compound	space group	system	method	remark	result
F⁻-induced scission of the Hf–O bond of Hf(OH)3-OSi(OH)3 (a model cluster for Hf silicate) in water	-	with 3 extra explicit water molecules and 1 M etchant, route where the new group first attaches to the metal	r2SCAN-D4/SMD//B3LYP-D4	this method missed its lab check; the change with temperature is unreliable; the metal has fewer neighbors than in many solids, so may react far more easily than its film; the metal may hold too few waters; ωB97M-V's barriers on metals are below measured ones; forms with a further bridge, which can be much lower, were left out	log10 of the Eyring rate per bond in s⁻¹ (80 °C, 1 mol/L of etchant) 5.9
a free-standing (112) film of 8 cation layers cut from tetragonal (P42/nmc) ZrO2	-	indexed on a 3.6 × 3.6 × 5.2 Å cell, with 1 × (O replaced by 2 F) on each face per 37 Å² cell	one-shot HSE06 on r2SCAN+rVV10 orbitals and geometries	not checked against measurements; it may have no barrier to the lower form; only metastable	surface energy (mean of both faces, relative to the crystal and free HF and H2O at 0 K) 0.2 J/m²; energy relative to the bulk monoclinic (P21/c) phase and free HF and H2O at 0 K 161.0 meV per cation; energy change from the bare film (per O replaced by 2 F, taking up HF and giving off H2O, negative if favorable) -3.191 eV; change in ionisation energy from the bare film (from the bulk band edge, mean of both faces) 2.54 eV
reaction Al(N(CH3)2)(CH3)2* → Al(N(CH3)2)(CH3)* + CH3* on Mo(321)	-	-	harmonic transition-state theory on RPBE//rev-vdW-DF2	-	log10 of the forward rate constant in s⁻¹ (200 °C) 13.0; log10 of the forward rate constant in s⁻¹ (300 °C) 13.0; log10 of the forward rate constant in s⁻¹ (400 °C) 13.1; log10 of the backward rate constant in s⁻¹ (300 °C, per site at unit coverages) 5.7; log10 of the reaction probability per collision from the gas (300 °C) 0.0
P atom dissolved interstitially in amorphous Ta4N5	-	largest-void insertion with ionic relaxation, mean of the per-site values	r²SCAN	a learned potential made the glass	Bader charge of P (at rest) -0.66 e; Bader volume of P (at rest) 18.7 Å³; magnetic moment of P (at rest) 0.0 μB; distance from P to its nearest atom (at rest) 2.20 Å
free-standing HfO2 slab (parent phase: polar orthorhombic Pca21, orientation: (011), cation layers: 8)	-	P along c, 1 F⁻ adsorbed on the P+ surface and 1 F substituting for O on the P− surface per 37 Å²	r2SCAN+rVV10	not checked against measurements; the k-mesh can miss a band edge	electron affinity (from the bulk band edge, polarization's positive face) 3.73 eV; electron affinity (from the bulk band edge, polarization's negative face) 1.65 eV
bilayer BN (0° twist, sliding from Ab Bc to Ab Ca)	-	with -4% biaxial strain applied, stacking notation starts at the bottom, capitals mark anions	HSE06-D3(BJ) on r2SCAN+rVV10 geometries	not checked against measurements	change in the electrostatic potential step (vacuum above minus below) -179.3 mV; switchable 2D polarization (half the magnitude of the change in the vertical dipole per area) 0.794 pC/m
decomposition of surface-bound CH2NC to surface-bound CHNC and hydrogen adatom on Ir(111)	-	-	optB88-vdW//rev-vdW-DF2	not checked against measurements	reaction energy (each species adsorbed separately) 0.28 eV
bare TiN(100) slab	-	reaction [C2H5S]* + MoO2Cl2 → Cl* + [C2H5S]MoO2Cl at a full inhibitor layer of ethanethiol (bound by EtSH → C2H5S* + ½ H2; 5.0 per nm²), 1.78 nm² supercell, gas pressure 10 Pa	transition-state theory on optB88-vdW//r2SCAN+rVV10	not checked against measurements; an upper limit; with estimated vibrations	log10 of the reaction probability per collision (400 °C) -0.1
gas-phase reaction SnCl3(OiPr) → SnCl2(OiPr) + Cl	-	-	ωB97M(2)//PBE0-D3(BJ)	-	bond dissociation enthalpy at 298 K 356.1 kJ/mol
IGZO	P2/m	oxygen–hafnium defect pair (O_i–Hf_In), Ga and Zn ordered in rows, charge +2, spin 1/2, on the In site with 6 O at a mean 2.19 Å, about Cs symmetry, nucleus: Hf with 7 O at 2.04 to 2.30 Å, part of the defect, 2.3 Å from the atom with the most spin	r2SCAN on HSE06 geometries	-	net spin on the atom (in its Voronoi cell) -0.006 electrons
the gas-phase ion-pair formation e⁻ + CHF2CF2CH2F → CHF2CF2⁻ + CH2F⁺ + e⁻	-	parent molecule: 1,1,2,2,3-pentafluoropropane	CCSD(T)//ωB97X-D3(BJ)	not checked against measurements	thermochemical threshold energy at 0 K 11.44 eV
clean Ru(0001)	-	(cyclopentadienyl)tris(dimethylamido)hafnium adsorbed on a full inhibitor layer of butylphosphonic acid (bound by BuPO3H2 → PC4H10O3* + ½ H2; 5.7 per nm²), less one molecule per cell,, 1.57 nm² supercell	optB88-vdW//r2SCAN+rVV10	not checked against measurements; the reference layer relaxed to a lower form	molecular adsorption energy (negative if bound) -0.86 eV
polar Pca2₁ phase of Hf0.5Zr0.5O2 doped with N on 6.25% of anion sites and compensated by vacancies on 3.12% of O sites	-	0 GPa, Hf16Zr16O58N4 quasirandom supercell, single configuration, single domain, 1-axis on the long axis, 3-axis on the polarization vector as defined from cubic fluorite	HSE	not checked against measurements; functionals disagree widely	piezoelectric constant d33 0.6 pm/V; piezoelectric constant d33,f of a clamped film (along c) -0.25 pm/V
amorphous form of In2O3	-	In atom (with a share of the trapped electrons; neighbours O at 2.07, 2.12, 2.20, 2.39 and 2.51 Å; nearest metal In at 2.87 Å; 1.84 Å from the defect) at an O vacancy (charge 0; the missing O was bonded to 4 In; nearest metals In at 1.6 Å, In at 1.8 Å, In at 2.2 Å, In at 2.5 Å and In at 3.6 Å)	LAK on r2SCAN geometries	such values missed their lab check, which had only other elements; a learned potential made the glass	quadrupole coupling C_Q of ¹¹⁵In -249 MHz; field-gradient asymmetry η 0.44
germanium	-	divacancy (v_Ge–v_Ge), at the measured lattice, charge -2, spin 1, about C2h symmetry, nucleus: Ge with 4 Ge at 2.45 to 2.46 Å, 6.71 Å from the atom with the most spin, mean of 2 alike	DD-PBE0 on HSE06 geometries	the ground state is unsure; probably depends on the cell's size	net spin on the atom (in its Voronoi cell) 0.012 electrons
decomposition of adsorbed Ti(CH3CH(CH2)CH3)(CH3)Cl2 to adsorbed Ti(CH3)Cl2 and CH3CH(CH2)CH3 on the aluminum-terminated (110) surface of γ-TiAl	-	-	harmonic transition-state theory on RPBE//rev-vdW-DF2	the saddle has no imaginary mode on a rigid slab; may include the slab's own magnetism	log10 of the forward rate constant in s⁻¹ (200 °C) 8.3; log10 of the forward rate constant in s⁻¹ (300 °C) 9.2; log10 of the forward rate constant in s⁻¹ (400 °C) 9.9
intermediate 2 of Si(NH2)2F-NHSiH3 + H2O (Si–N scission, H3PO4-assisted, aqueous, silicon nitride cluster model)	-	3 further explicit waters, etchant at 1 mol/L, associative path; at this point: adduct	ωB97M-V/SMD//B3LYP-D4	-	Si-N Wiberg bond order (bond to the leaving group) 0.82; intrinsic atomic orbital charge on the central Si 1.85 e; intrinsic atomic orbital charge on the leaving N -1.19 e; Si-O Wiberg bond order (new bond) 0.66
gaseous BMe(NMe3)	-	name: methyl(trimethylamine)boron	r2SCAN-D4//ωB97X-D3(BJ)	not checked against measurements	vertical ionization energy 5.52 eV; adiabatic ionization energy 4.96 eV
interstitial O near the interface of amorphous HfO2 on amorphous In3GaZn2O8	-	1.8 Å into the amorphous In3GaZn2O8 from interface 1, bonded to 1 Hf + 1 O at charge +2, bonded to 1 Hf + 2 Zn at charge -2	HSE	one site in one model; its depth differs with its charge; this method missed its lab check	effective correlation energy U (charge +1) -0.06 eV; effective correlation energy U (charge 0) 1.53 eV; effective correlation energy U (charge -1) -0.78 eV
Al0.75Sc0.25N in the flat-layer P6_3/mmc-type hexagonal structure (planarity imposed), 8.33% of cation sites occupied by Y	-	ε_xx = ε_yy = -2% referred to the wurtzite phase's (0001) plane, one SQS realization, Al32Sc12Y4N48	r2SCAN+rVV10	not checked against measurements	energy relative to the wurtzite film 419.4 meV per formula unit
gas-phase dissociative electron attachment e⁻ + TaMe2 → TaMe + CH3⁻	-	-	PBE0-D3(BJ)//ωB97X-D3(BJ)	not checked against measurements	thermochemical threshold energy at 0 K 3.21 eV
intermediate in the aqueous cleavage of the Sb-O bond of Sb(OH)2-OSb(OH)2 (a cluster model of the native oxide of a III-V compound of Sb) by H3PO4	-	3 further explicit waters, etchant at 1 mol/L, associative path; at this point: adduct	B3LYP-D4/C-PCM	-	Sb-O distance (bond to the leaving group) 2.513 Å
zinc blende AlN co-doped with 8.33% Mg and 8.33% Si on the cation sites	-	zero external stress, random alloy modelled by one Al40Mg4Si4N48 SQS	r2SCAN+rVV10	-	mean Bader charge of Al 2.49 e; mean Bader charge of Si 3.13 e; mean Bader charge of Mg 1.69 e; mean Bader charge of N -2.48 e
Pca2₁ Hf0.5Zr0.5O2 with 6.25% Si on the cation sites	-	(111) epitaxial film, -1% biaxial strain, alloy modeled by one Hf15Zr15Si2O64 SQS	r2SCAN+rVV10	-	volume per cation site 33.05 Å³; mean polar displacement of the anions from their fluorite sites 0.223 Å; mean in-plane stress (positive if tensile) -3.0 GPa